We ran HSE06 ΔSCF on r²SCAN+rVV10 geometries on an O atom (bonded to C, and to Hf of the surface) of intact adsorbed Mo(CO)6 on bare monoclinic-phase HfO<sub>2</sub> (001) substrate (0.95 nm⁻² coverage) (remark: its lab check passed, but had no case like this; the surface is metastable, as it has a lower form; a bond of the surface opens) and found that its binding energy E<sub>b</sub> of the oxygen 1s level with respect to the vacuum level of the surface without adsorbates (calibrated to one measured line) is 538.48 eV and its XPS chemical shift of O 1s from the substrate component is 2.44 eV.